We ran r2SCAN on r2SCAN+rVV10 geometries on a surface Hf atom (bonded to 4 O and 3 Cl, and to F of the adsorbate; 2.0 Å below the adsorbate-free surface's top heavy atom) beside reacted HF (split into F (on Hf) and H (on Cl)) on chlorinated monoclinic HfO2(-111), with 2.3 terminal Cl and 6.9 bridging Cl per nm² (coverage 0.76 per nm²) (remark: other products may be lower) and found that its Bader charge of Hf (ground state) is 2.61 e and its Bader charge of Hf (with the core hole, counting its charge) is 2.71 e.
When a Hf atom (bonded to 4 Cl, and to O of the surface) of intact adsorbed HfCl4 on clean (111) facet of bixbyite-structured In2O3 (coverage 0.56 per nm²) is calculated with r2SCAN on r2SCAN+rVV10 geometries (remark: partly dissociated, with a bond stretched by over 18%; at best metastable, as a reacted form is lower), the Bader charge of Hf (ground state) is 2.39 e, the Bader charge of Hf (with the core hole, counting its charge) is 2.41 e and the adsorbate's gain of Bader electrons with the core hole (which overstates the charge transfer) is 0.31.
When Hf on Al's site next to a vacancy of O in alpha-Al2O3 [R-3c] (charge -3, atom: Hf with 5 O at 2.10 to 2.35 Å and 3 Al at 2.51 to 2.56 Å, part of the defect) is calculated with DFT (r2SCAN), the Bader charge of Hf (ground state) is 1.18 e.
We ran DFT (r2SCAN) on a Hf atom (bonded to 1 H at 2.00 Å and 6 O at 2.06 to 2.48 Å; bonded to the added H; 2.7 Å into the orthorhombic Hf0.5Zr0.5O2 from the electrode's outer plane that the polarization points away from) at interstitial H (1.8 Å into the orthorhombic Hf0.5Zr0.5O2 from the electrode's outer plane that the polarization points away from) in a stack of orthorhombic Hf0.5Zr0.5O2 between TiN(111) electrodes (remark: one small model of the interface; the stack's own moments are left out) and found that its Bader charge of Hf (ground state) is 2.29 e and its gain of electrons on the atom with a core hole (in the bands within about 1 eV of the Fermi level) is 0.52.
We ran DFT (r2SCAN) on an excess Hf atom in non-crystalline Ru50Ti50 (relaxed from the largest voids, mean over sites) (remark: a learned potential made the glass) and found that its Bader charge of Hf (at rest) is 1.24 e, its Bader volume of Hf (at rest) is 14.5 Å³, its magnetic moment of Hf (at rest) is 0 μB and its distance from Hf to its nearest atom (at rest) is 2.61 Å.